GGA-PBEsol predicts that Cu diffusion in Rh (bulk) (remark: the same calculation in r2SCAN missed its lab check) has a migration barrier of the pair of substitutional Cu and a vacancy on Rh sites of 1.76 eV.

RPBE//rev-vdW-DF2 gives the reaction RuF5* + B* → RuF4* + BF* on Ru(0001) precovered with 23.6 B per nm² (1.02 nm² cell) (remark: the layer has a lower arrangement that the search missed; the surface itself rearranges; the search may have missed a lower arrangement of the layer; only an estimate, as no saddle converged; the top lies below the separated reactants or products) an energy of the transition state less that on the clean surface, both relative to the gas of -1.48 eV.

r2SCAN with HSE06 band edges predicts that Nb on C's site in Si2CN4 [Aea2] (with chemical potentials relative to the elements of -2.85 eV for Nb and 0 eV for C) (remark: the host itself is unstable; the chemical potentials are unsure; not converged with the cell's size; not checked against measurements) has a formation energy with Fermi level at valence band top (charge +2) of 0.52 eV, a formation energy with Fermi level at valence band top (charge +1) of 1.12 eV, a formation energy with Fermi level at valence band top (charge 0) of 4.36 eV, a formation energy with Fermi level at valence band top (charge -1) of 7.68 eV, a formation energy with Fermi level at valence band top (charge -2) of 12.12 eV and a formation energy with Fermi level in mid gap of 4.01 eV.

PBEsol ΔSCF on r2SCAN+rVV10 geometries predicts that a C atom (bonded to H and 2 C; one of 5 alike) of intact adsorbed aniline on Si0.5Ge0.5(100)-(2×1), with one Cl on each dimer atom (coverage 0.82 per nm²) (remark: not checked against measurements; one random arrangement of the alloy) has a core-level C 1s binding-energy shift (relative to C bonded to H and 2 C in gaseous aniline, a mean over 5 such atoms) of 0.32 eV.

RPBE//rev-vdW-DF2 predicts that surface decomposition of MoOCl3* to MoCl3* + O* on the Si termination of Mo5Si3(110) (remark: this method puts whole depositions too far uphill; a bond is so stretched that an adsorbate may be little more than its pieces) has a reaction energy (each species adsorbed separately) of -1.12 eV.

HSE06 on r2SCAN geometries predicts that a Zn atom (bonded to 4 O; to 5 O without the defect; 2.32 Å from the defect) at an O vacancy (charge 0; the missing O was bonded to 3 In and 1 Zn; nearest metals In at 1.9 Å, Zn at 2.3 Å, In at 2.4 Å, In at 2.5 Å and Zn at 2.8 Å) in amorphous In-Ga-Zn oxide (In:Ga:Zn = 2:1:3) (remark: such values missed their lab check; a learned potential made the glass; it may ionize in a larger cell) has a quadrupole coupling C_Q of ⁶⁷Zn of -21.4 MHz.

rev-vdW-DF2//r2SCAN+rVV10 gives the reaction O-AlEt2* + H2O2 → O-AlEt(OOH)* + C2H6 (co-reactant's ligand exchange; following O-H* + AlEt3 → O-AlEt2* + C2H6; the grafted Al is bonded to one O and one OH of the surface) on hydroxylated α-cristobalite SiO2(101) (single silanols, 4.9 OH/nm²) (simulation box cross-sectional area: 1.63 nm2) (remark: not checked against measurements; includes a rearrangement of the surface) an adsorption energy before reaction (negative if bound) of -0.87 eV.

r2SCAN-D4/SMD//B3LYP-D4 predicts that the SiON wet-etch step in which H3PO4 and H3O⁺ jointly cleave the Si-N bond of the model cluster Si(OSiH3)(NH2)2-NHSiH3 in water (extra explicit H2O: 3, etchant: 1 mol/L, preassociated, mechanism: associative, path: alternative to lowest found) (remark: this method missed its lab check; ωB97M-V's Si-N barriers are far below those from measured etch rates) has a Gibbs energy barrier at 25 °C (largest rise from the reactants or any minimum reached first) of 40.1 kJ/mol.

PW6B95-D3(BJ)//ωB97X-D3(BJ) gives the gas-phase ligand exchange Ni(CH2CHCH2)Cp + SiF4 → NiCpF + SiF3CH2CHCH2 (remark: not checked against measurements; spin-contaminated) a transition-state enthalpy at 298 K (relative to the separated reactants, singlet path, step 2 of 2) of 110.5 kJ/mol.

r²SCAN gives tin incorporated on the molybdenum sublattice (Sn_Mo) in Mo3Al [Pm-3n] (chemical potentials bounded by the elemental phases or spontaneous vacancy formation, competing compounds not considered) (remark: not checked against measurements) a solution energy (Mo-rich, Sn from bulk Sn) of 2.18 eV and a solution energy (Al-rich, Sn from bulk Sn) of 1.84 eV.

HSE gives H_i near the interface of In0.5Ga0.5As grown pseudomorphically on InP(001) (3.1 Å into In0.5Ga0.5As off interface 1, relaxed to 1 As bond(s) at charge +1 and to 1 Ga bond(s) at charge -1) (remark: one site in one model; one charge is only metastable; its depth differs with its charge; this method missed its lab check) a transition level above valence band of In0.5Ga0.5As (+1/-1) of 0.79 eV, a transition level below conduction band of In0.5Ga0.5As (+1/-1) of -0.27 eV, a transition level above valence band of InP (+1/-1) of 1.25 eV and a transition level below conduction band of InP (+1/-1) of 0.07 eV.

BEEF-vdW on rev-vdW-DF2 geometries gives an ordered monolayer of the carboxylic acid C8H8O2 (R-COOH → RCOO* + H*, R = benzyl, H* on a surface anion) on bare monoclinic HfO2(001) (3.79 molecules per nm², 2 per cell) (remark: not checked against measurements; the surface may rebuild to a lower form; includes a rearrangement of the surface) a reaction energy per molecule (from the uncoated surface and the gas, negative if favourable) of -2.01 eV.

r²SCAN predicts that aluminum-vacancy-assisted migration of aluminum-site tin in zinc-blende aluminum arsenide [F-43m] (path: the lowest for long-range travel, charge -2) (remark: not checked against measurements) has a migration barrier of 1.96 eV.

LC-ωPBE-D3(BJ)/SMD//B3LYP-D4 gives the oxidation of the Si-Si bond in the silicon cluster model Si(SiH3)2F-SiH3 by H2SO5 in aqueous solution (1 mol dm⁻³ preassociated etchant, 3 further water molecules treated explicitly, oxidation in more than one elementary step) (remark: this method missed its lab check) a Gibbs energy of the reactant complex relative to the separated reactants (25 °C) of 20.9 kJ/mol, a Gibbs energy of the intermediate relative to the separated reactants (adduct, 25 °C) of 87.1 kJ/mol, a Gibbs energy of the second transition state relative to the separated reactants (Si-O forms, Si-Si breaks, O-O breaks and H transfer, 25 °C) of 117.8 kJ/mol and a Gibbs energy of the product complex relative to the separated reactants (25 °C) of -496.5 kJ/mol.

rev-vdW-DF2 gives a stack of two antiparallel PtS2 monolayers slipping from the AbC AcB to the AbC BaC stacking sequence (at 4 GPa vertical pressure, sites listed from the bottom up, capitals for anions) (remark: not checked against measurements; this method probably binds layers somewhat too strongly) a sliding barrier of 57.53 meV per unit cell and a sliding barrier per area of 5.282 meV/Å².

RPBE gives the Ti adatom on the Si-terminated C49 TiSi2(110) surface (lowest-energy surface reconstruction found within the (1×1) cell) (remark: not checked against measurements; its lowest form is Si vacancy plus Ti on Si's site plus 2 × Si adatom; a lower form of the defect may exist; uses lower magnetic states in which it wasn't relaxed; this form of the face wouldn't be stable in equilibrium) an effective formation energy (against the bulk, stoichiometric crystal at 300 °C) of 1.04 eV.